First-principles data

r²SCAN + Boltzmann transport with a constant mean free path predicts that YPdSi (space group Pmmn) (r2SCAN structure, axes a < c < b) (remark: this method missed its lab check; so anisotropic that a polycrystal's value can lie far from the mean) has an apparent charge-carrier density from the modulus of the mean Hall constant at 295 K of 1.54 ×10²² cm⁻³ and a Hall mobility at 295 K divided by the mean free path in nm of 1.58 cm² V⁻¹ s⁻¹.